tetragonal Pd8Ta (I4/mmm) / EAM (force field) (remark: without LO-TO splitting) / top optical phonon: 182 cm-1
trigonal InAgS2 (P3m1) / r2SCAN (remark: without LO-TO splitting) / top optical phonon: 337 cm-1
orthorhombic AlCuAgPt (Pmmm) / PBEsol (remark: without LO-TO splitting) / top optical phonon: 256 cm-1
hexagonal CoRh3 (P63/mmc) / PET-OMat-S (machine-learned potential) (remark: without LO-TO splitting) / top optical phonon: 244 cm-1
cubic MnAgNaH6 (F-43m) / WC (remark: without LO-TO splitting) / top optical phonon: 1721 cm-1
Hg2Zn3Se3Te2 (Cm) / MACE-MPA-0 (machine-learned potential) (remark: without LO-TO splitting) / top optical phonon: 191 cm-1
tetragonal Sn2Ga4FeSc2 (I4/mmm) / MACE-MPA-0 (machine-learned potential) (remark: without LO-TO splitting) / top optical phonon: 238 cm-1
AuCuTe (Cmcm) / MACE-MPA-0 (machine-learned potential) (remark: without LO-TO splitting) / top optical phonon: 197 cm-1
Nb10Cr (C2/m) / MACE-MPA-0 (machine-learned potential) (remark: without LO-TO splitting) / top optical phonon: 222 cm-1
Ti4InC2O (P-6m2) / HSE06 (remark: without LO-TO splitting) / top optical phonon: 686 cm-1
rhombohedral Sn6PdCo (R-3) / PBEsol (remark: without LO-TO splitting) / top optical phonon: 246 cm-1
monoclinic Ag8ScZr (C2/m) / PET-MAD-S 1.6 (machine-learned potential) (remark: without LO-TO splitting) / top optical phonon: 244 cm-1
monoclinic Fe8PtPdCo2 (C2/m) / EAM (force field) (remark: without LO-TO splitting) / top optical phonon: 322 cm-1
tetragonal CrTiN (P4/nmm) / HSE06 (remark: without LO-TO splitting) / top optical phonon: 639 cm-1
rhombohedral Al3In4As4Sb3 (R3m) / PET-OMAD-S (machine-learned potential) (remark: without LO-TO splitting) / top optical phonon: 345 cm-1
hexagonal Cu2Au3Ba (P6/mmm) / HSE06 (remark: without LO-TO splitting) / top optical phonon: 197 cm-1
monoclinic SnBi4S4 (C2/m) / PET-OMat-S (machine-learned potential) (remark: without LO-TO splitting) / top optical phonon: 235 cm-1
trigonal GaIn7Sb5As3 (P3m1) / PET-OMat-S+D3(BJ) (machine-learned potential) (remark: without LO-TO splitting) / top optical phonon: 209 cm-1
tetragonal In5AuSc (P4/mmm) / PBEsol (remark: without LO-TO splitting) / top optical phonon: 165 cm-1
monoclinic SnKH (P21/m) / BEEF-vdW (remark: without LO-TO splitting) / top optical phonon: 1402 cm-1
tetragonal Mn2AgSbTe4 (I-42m) / PBEsol (remark: not the ground state; without LO-TO splitting) / top optical phonon: 193 cm-1
monoclinic Ge3Si (P21/m), ε_biax = +1% in the (001) plane / PBEsol (remark: without LO-TO splitting) / top optical phonon: 453 cm-1
HfWS2Se2 (Cm) / r2SCAN+rVV10 (remark: without LO-TO splitting) / top optical phonon: 345 cm-1
monoclinic SnAlAgS4 (C2) / PET-OMAD-S (machine-learned potential) (remark: without LO-TO splitting) / top optical phonon: 451 cm-1
rhombohedral Al4Ga3P6As (R3m) / MACE-MPA-0 (machine-learned potential) (remark: without LO-TO splitting) / top optical phonon: 437 cm-1
rhombohedral Hg6ZnTe7 (R3m) / PET-OMAD-S (machine-learned potential) (remark: without LO-TO splitting) / top optical phonon: 179 cm-1
hexagonal Ag2YSb (P63/mmc) / PET-OMat-S (machine-learned potential) (remark: without LO-TO splitting) / top optical phonon: 144 cm-1
orthorhombic PtLaSn2 (Cmcm) / PBEsol (remark: without LO-TO splitting) / top optical phonon: 173 cm-1
tetragonal Co4Ti3 (I4/mmm) / PBEsol (remark: without LO-TO splitting) / top optical phonon: 281 cm-1
orthorhombic Sc2GaB2P4N (Imm2) / PET-MAD-S 1.6 (machine-learned potential) (remark: without LO-TO splitting) / top optical phonon: 1070 cm-1
rhombohedral In2YRbI6 (R3) / SevenNet-l3i5 (machine-learned potential) (remark: doubtful: it relaxed to a cell whose proportions differ from the given one's by over 8%; without LO-TO splitting) / top optical phonon: 137 cm-1
NaSnCl3 (Pm) / SOGGA (remark: without LO-TO splitting) / top optical phonon: 214 cm-1